Calculated properties

According to PBEsol+DMFT, As substituting for Al in Co2FeAl (space group Fm-3m) (1 in 8) has a largest lasting moment of a d shell in the paramagnet of 2.554 μB and a largest instantaneous moment of a d shell of 2.762 μB.

According to PBEsol+DMFT, FePtPdNi (space group I4̄m2, #119) has a largest lasting moment of a d shell in the paramagnet of 2.846 μB and a largest instantaneous moment of a d shell of 2.994 μB.

At the PBEsol+DMFT level, the (101) face of CoAuSn₄ (space group P4/mmm, #123) (3.7 Å thick film) shows a largest lasting moment of a d shell in the paramagnet of 0.546 μB, a largest instantaneous moment of a d shell of 1.467 μB and a mass enhancement of the quasiparticles of 1.431.

At the PBEsol+DMFT level, the (100) face of SrMnSb₂ (space group P4/nmm, #129) (6.5 Å thick film) (remark: not the ground state) shows a largest lasting moment of a d shell in the paramagnet of 3.166 μB and a largest instantaneous moment of a d shell of 3.398 μB.

At the PBEsol+DMFT level, a Sn dopant on an As site (Sn_As) in RuAsP (space group P2/m, #10) (1/8 substitution) shows a largest lasting moment of a d shell in the paramagnet of 0.064 μB and a largest instantaneous moment of a d shell of 1.427 μB.

According to PBEsol+DMFT, a neutral vacancy on the vanadium sublattice (v_V) (8-fold site) in V₅P₃N (space group P6₃/mcm, #193) (calculated in a cell of 36 atoms) has a largest lasting moment of a d shell in the paramagnet of 0.398 μB and a largest instantaneous moment of a d shell of 1.895 μB.

According to PBEsol+DMFT, a N dopant on a C site (N_C) in LaMo₂Si₂C (space group P4/mmm, #123) (25% N doping) has a largest lasting moment of a d shell in the paramagnet of 0.184 μB and a largest instantaneous moment of a d shell of 1.742 μB.

According to PBEsol+DMFT, a Pt dopant on a Ni site (Pt_Ni) in double perovskite Ca₂NiWO₆ (1/4 substitution) has a largest lasting moment of a d shell in the paramagnet of 1.869 μB and a largest instantaneous moment of a d shell of 1.909 μB.

According to PBEsol+DMFT, FeRuCoNi (space group Fmmm, #69) has a largest lasting moment of a d shell in the paramagnet of 1.891 μB and a largest instantaneous moment of a d shell of 2.418 μB.

At the PBEsol+DMFT level, Fe₆Ga₂B (space group P6̄2m, #189) shows a largest lasting moment of a d shell in the paramagnet of 1.684 μB and a largest instantaneous moment of a d shell of 2.255 μB.

At the PBEsol+DMFT level, Mn₇As₂P₂ (space group Amm2, #38) shows a largest lasting moment of a d shell in the paramagnet of 3.786 μB and a largest instantaneous moment of a d shell of 3.901 μB.

According to PBEsol+DMFT, Mn₃N (space group P6̄m2, #187) has a largest lasting moment of a d shell in the paramagnet of 0.354 μB, a largest instantaneous moment of a d shell of 2.130 μB and a mass enhancement of the quasiparticles of 1.479.

According to PBEsol+DMFT, Ti₈ZnSb₂ (space group C2/m, #12) has a largest lasting moment of a d shell in the paramagnet of 0.330 μB, a largest instantaneous moment of a d shell of 1.710 μB and a mass enhancement of the quasiparticles of 1.300.

At the PBEsol+DMFT level, a neutral Pd vacancy in LaPd2O4 (space group I41/a) (28-atom cell) shows a largest lasting moment of a d shell in the paramagnet of 0.245 μB and a largest instantaneous moment of a d shell of 1.190 μB.

At the PBEsol+DMFT level, a neutral vacancy on the O sublattice (V_O) in MgCu₆O₈ (space group Fm3̄m, #225) (calculated in a cell of 30 atoms) shows a largest lasting moment of a d shell in the paramagnet of 0.404 μB and a largest instantaneous moment of a d shell of 0.903 μB.

According to PBEsol+DMFT, Fe₂Pt₆Ni (space group Fmmm, #69) has a largest lasting moment of a d shell in the paramagnet of 2.780 μB and a largest instantaneous moment of a d shell of 2.959 μB.

According to PBEsol+DMFT, the (100) face of NbMoO₄ (space group I4̄m2, #119) (4.0 Å thick film) has a largest lasting moment of a d shell in the paramagnet of 0.799 μB, a largest instantaneous moment of a d shell of 1.722 μB and a mass enhancement of the quasiparticles of 1.780.

At the PBEsol+DMFT level, the (100) face of BaMnRhP₂ (space group I4̄m2, #119) (7.8 Å thick film) shows a largest lasting moment of a d shell in the paramagnet of 3.054 μB and a largest instantaneous moment of a d shell of 3.284 μB.

According to PBEsol+DMFT, fcc iron (space group Fm3̄m, #225) has a largest lasting moment of a d shell in the paramagnet of 1.650 μB and a largest instantaneous moment of a d shell of 2.355 μB.

According to PBEsol+DMFT, copper germanate (space group P2₁/c, #14) has a largest lasting moment of a d shell in the paramagnet of 0.878 μB and a largest instantaneous moment of a d shell of 0.950 μB.

According to PBEsol+DMFT, the (100) face of ordered W₀.₈Mo₀.₂ (space group I4/m, #87) (10.6 Å thick film) has a largest lasting moment of a d shell in the paramagnet of 0.122 μB, a largest instantaneous moment of a d shell of 1.772 μB and a mass enhancement of the quasiparticles of 1.031.

At the PBEsol+DMFT level, the (100) face of Ni₅O₈ (space group C2/m, #12) (13.5 Å thick film) (remark: not the ground state) shows a largest lasting moment of a d shell in the paramagnet of 1.836 μB and a largest instantaneous moment of a d shell of 1.919 μB.

At the PBEsol+DMFT level, Mn₂Co₃Ni₃ (space group P4mm, #99) shows a largest lasting moment of a d shell in the paramagnet of 3.336 μB and a largest instantaneous moment of a d shell of 3.546 μB.

At the PBEsol+DMFT level, HfMoO₄ (space group Cmmm, #65) shows a largest lasting moment of a d shell in the paramagnet of 1.799 μB and a largest instantaneous moment of a d shell of 2.166 μB.

At the PBEsol+DMFT level, MnSbS₂Cl (space group Pnma, #62) (remark: not the ground state) shows a largest lasting moment of a d shell in the paramagnet of 4.822 μB and a largest instantaneous moment of a d shell of 4.840 μB.

At the PBEsol+DMFT level, the (010) face of Na₂CrF₄ (space group P2₁/c, #14) (14.0 Å thick film) shows a largest lasting moment of a d shell in the paramagnet of 3.923 μB and a largest instantaneous moment of a d shell of 3.951 μB.

According to PBEsol+DMFT, Rh substituting for Ni in Ni2GeO4 (space group Fd-3m) (1 in 8) has a largest lasting moment of a d shell in the paramagnet of 1.884 μB and a largest instantaneous moment of a d shell of 1.915 μB.

At the PBEsol+DMFT level, a (010)-cut slab of Ag₂Cu₂TeO₆ (~9 Å thick, indexed on the ordered crystal's axes, outermost Cu replaced by Cr) shows a largest lasting moment of a d shell in the paramagnet of 2.834 μB and a largest instantaneous moment of a d shell of 3.001 μB.

At the PBEsol+DMFT level, a neutral Zn vacancy in Zn2Cr3GaSe8 (space group R-3m) (28-atom cell) (remark: not the ground state) shows a largest lasting moment of a d shell in the paramagnet of 3.216 μB and a largest instantaneous moment of a d shell of 3.429 μB.

According to PBEsol+DMFT, Sn substituting for Si in Fe3Si (space group Fm-3m) (1 in 8) has a largest lasting moment of a d shell in the paramagnet of 2.329 μB and a largest instantaneous moment of a d shell of 2.596 μB.

At the PBEsol+DMFT level, SmRu2Ge2 (space group I4/mmm) shows a largest lasting moment of a d shell in the paramagnet of 0.060 μB, a largest instantaneous moment of a d shell of 1.465 μB and a mass enhancement of the quasiparticles of 1.107.

According to PBEsol+DMFT, Co₃Pt (space group I4/mmm, #139) has a largest lasting moment of a d shell in the paramagnet of 0.915 μB, a largest instantaneous moment of a d shell of 1.677 μB and a mass enhancement of the quasiparticles of 2.380.